Simulation summary

When the W-Fe-Ni compound WFe2Ni5 (#139) is calculated with r2SCAN meta-GGA, the v_t (polycrystal) is 2.994 km s⁻¹ and the Debye characteristic temperature from elastic data is 442.5 K. When LiC2S2 (#12) is calculated with DFT (PBEsol), the v_t (polycrystal) is 1.913 km s⁻¹ and the Debye characteristic temperature from elastic data is 244.6 K. When Cu2HgSnS2Se2 (#1) is calculated with PET-OMat-S (machine-learned potential), the v_t (polycrystal) is 1.903 km s⁻¹ and the Debye characteristic temperature from elastic data is 221.5 K. We ran r2SCAN meta-GGA on the Mn-Fe-Pt-Co compound Mn4FePtCo4 (#99) and found that its v_t (polycrystal) is 3.147 km s⁻¹ and its Debye characteristic temperature from elastic data is 454.0 K. When CaSbO3 (#12) is calculated with DFT (PBEsol), the v_t (polycrystal) is 3.160 km s⁻¹ and the Debye characteristic temperature from elastic data is 443.5 K. When EuCo4P3 (europium cobalt phosphide) (#123) is calculated with DFT (PBEsol), the v_t (polycrystal) is 3.294 km s⁻¹ and the Debye characteristic temperature from elastic data is 460.1 K. When RbHSe (#11) is calculated with HSE06 hybrid DFT, the v_t (polycrystal) is 1.222 km s⁻¹ and the Debye characteristic temperature from elastic data is 130.8 K. We ran DFT (PBEsol) on the Cr-Fe-Ni compound CrFe2Ni5 (#139) (remark: doubtful) and found that its v_t (polycrystal) is 3.538 km s⁻¹ and its Debye characteristic temperature from elastic data is 531.7 K. When the Mn-Fe-Ga compound MnFe3Ga4 (#123) is calculated with DFT (PBEsol), the v_t (polycrystal) is 3.124 km s⁻¹ and the Debye characteristic temperature from elastic data is 455.9 K. When Mg3Al2P4 (magnesium aluminum phosphide) (#15) is calculated with r2SCAN meta-GGA, the v_t (polycrystal) is 3.626 km s⁻¹ and the Debye characteristic temperature from elastic data is 443.9 K. When LaCoSiP (#129) is calculated with DFT (PBEsol), the v_t (polycrystal) is 2.981 km s⁻¹ and the Debye characteristic temperature from elastic data is 375.8 K. When SrYFe2O5 (strontium yttrium iron oxide) (#123) is calculated with HSE06 hybrid DFT, the v_t (polycrystal) is 3.650 km s⁻¹ and the Debye characteristic temperature from elastic data is 523.9 K. We ran SevenNet-0 (machine-learned potential) on AgCd2AlS4 (Aem2) and found that its v_t (polycrystal) is 1.938 km s⁻¹ and its Debye characteristic temperature from elastic data is 225.4 K. When ZrTaCSn (P3m1) (P3m1 order with 33% unlike pairs) is calculated with MACE-MPA-0 (machine-learned potential), the v_t (polycrystal) is 2.913 km s⁻¹ and the Debye characteristic temperature from elastic data is 376.7 K. When LuSc2InN4 (lutetium scandium indium nitride) (#10) is calculated with DFT (PBEsol), the v_t (polycrystal) is 4.200 km s⁻¹ and the Debye characteristic temperature from elastic data is 604.0 K. We ran DFT (PBEsol) on VNi6Ge6 (vanadium nickel germanide) (#191) (with the lattice vectors of HfNi6Ge6) and found that its v_t (polycrystal) is 2.918 km s⁻¹ and its Debye characteristic temperature from elastic data is 411.7 K. We ran r2SCAN meta-GGA on rock-salt HfN (#225) and found that its v_t (polycrystal) is 3.549 km s⁻¹ and its Debye characteristic temperature from elastic data is 518.2 K. When it is measured, the Debye temperature is 421 K (B1, calorimetric, computed per mole of metal atoms, not per mole of all atoms, low-temperature specific heat). When YS2 (yttrium sulfide) (#12) is calculated with DFT (PBEsol), the v_t (polycrystal) is 2.816 km s⁻¹ and the Debye characteristic temperature from elastic data is 334.6 K. We ran DFT (PBEsol) on the Rh-Fe compound Rh4Fe (#166) and found that its v_t (polycrystal) is 3.581 km s⁻¹ and its Debye characteristic temperature from elastic data is 502.1 K. When the Ir-Fe compound Ir8Fe (#139) is calculated with DFT (PBEsol), the v_t (polycrystal) is 3.255 km s⁻¹ and the Debye characteristic temperature from elastic data is 448.6 K. When SrCuMnGe2 (strontium copper manganese germanide) (#119) is calculated with HSE06 hybrid DFT, the v_t (polycrystal) is 2.904 km s⁻¹ and the Debye characteristic temperature from elastic data is 351.5 K. When MgBeSnPbP4 (#40) is calculated with PET-OMAD-S+D3(BJ) (machine-learned potential), the v_t (polycrystal) is 2.419 km s⁻¹ and the Debye characteristic temperature from elastic data is 288.6 K. When ordered MnGaAl0.5In0.5 (#8) is calculated with PET-OMat-S (machine-learned potential), the v_t (polycrystal) is 3.049 km s⁻¹ and the Debye characteristic temperature from elastic data is 388.9 K. When Mn4Fe2GaGe (manganese iron gallium germanide) (#47) is calculated with DFT (PBEsol), the v_t (polycrystal) is 3.184 km s⁻¹ and the Debye characteristic temperature from elastic data is 468.3 K. We ran SevenNet-0 (machine-learned potential) on RbPtO6I (#163) and found that its v_t (polycrystal) is 1.849 km s⁻¹ and its Debye characteristic temperature from elastic data is 238.7 K. When the Cr-Co-Ir compound Cr13CoIr2 (#123) is calculated with r2SCAN meta-GGA (remark: doubtful), the v_t (polycrystal) is 3.506 km s⁻¹ and the Debye characteristic temperature from elastic data is 490.0 K. We ran DFT-LDA on Li2YScTe4 (lithium yttrium scandium telluride) (#10) and found that its v_t (polycrystal) is 2.212 km s⁻¹ and its Debye characteristic temperature from elastic data is 248.7 K. When ZrTiAs2Se2 (C2/c) is calculated with PET-OMAD-S (machine-learned potential), the v_t (polycrystal) is 3.072 km s⁻¹ and the Debye characteristic temperature from elastic data is 381.3 K. We ran WC on InGa2Al3P6 (indium gallium aluminum phosphide) (#156) and found that its v_t (polycrystal) is 3.566 km s⁻¹ and its Debye characteristic temperature from elastic data is 426.9 K. We ran MACE-MPA-0 (machine-learned potential) on HfNbCS (#164) and found that its v_t (polycrystal) is 3.438 km s⁻¹ and its Debye characteristic temperature from elastic data is 468.4 K. We ran SevenNet-l3i5 (machine-learned potential) on NaIn2Br3 (sodium indium bromide) (#12) (ordered, space group C2, 50% unlike pairs) and found that its v_t (polycrystal) is 1.183 km s⁻¹ and its Debye characteristic temperature from elastic data is 120.6 K. When the Fe-Cu compound FeCu7 (#139) is calculated with DFT (PBEsol), the v_t (polycrystal) is 2.572 km s⁻¹ and the Debye characteristic temperature from elastic data is 382.2 K.